Calculated properties

Task: estimate the PBEsol result for SnCd₂Cs₂Te₄ in C2/m, #12 (-1% uniaxial strain parallel to [100]).
Answer: strain-induced change in total energy 0.425 meV atom⁻¹ and uniaxial normal stress (compression negative) -0.372 GPa

Task: estimate the AM05 result for Mg₇S₂Se₃Te₂ in R3m, #160 (remark: doubtful: it includes the strain energy of another functional's geometry).
Answer: ΔHf -1.10 eV/atom